## CuMnTe4 (copper manganese telluride) [P2/m, #10], (100)-oriented surface, top layer Te, then Te and CuMn
r²SCAN+rVV10 results
Mn magnetic moment (topmost sites, within atomic spheres): 3.84 μ_B

## Sr2HoRuO6 [P21/c], (10-1) surface, ending in O over O and O
DFT (r2SCAN) results
remark: 4f moments left out
Ru magnetic moment (topmost sites, within atomic spheres): 1.37 μ_B

## Ag2CrO2 (silver chromium oxide) [P-3m1, #164], (01-11)-oriented surface, top layer O, then Ag
DFT (r2SCAN) results
Cr magnetic moment (topmost sites, within atomic spheres): 2.15 μ_B

## RbFeP2O7 [P21/c, #14], (110)-oriented surface, top layer O, then half a layer of Rb2O2 and Rb
r²SCAN+U results
Fe magnetic moment (topmost sites, within atomic spheres): 3.94 μ_B

## tetragonal Heusler Rh2MnSb, (101)-oriented surface, top layer half a layer of Mn, then Rh
DFT (r2SCAN) results
Mn magnetic moment (topmost sites, within atomic spheres): 4.20 μ_B

## CaFeOSe [Pnma], (001) surface, ending in Ca over Se
DFT (r2SCAN) results
Fe magnetic moment (topmost sites, within atomic spheres): 3.05 μ_B

## K2NaMnO4 (potassium sodium manganese oxide) [Fddd, #70], (101)-oriented surface, top layer K, then Na
r²SCAN+U results
Mn magnetic moment (topmost sites, within atomic spheres): 1.53 μ_B

## BaScCo4P4 (barium scandium cobalt phosphide) [P4/mmm, #123], (101)-oriented surface, top layer P, then P and Co
DFT (r2SCAN) results
Co magnetic moment (topmost sites, within atomic spheres): 0.98 μ_B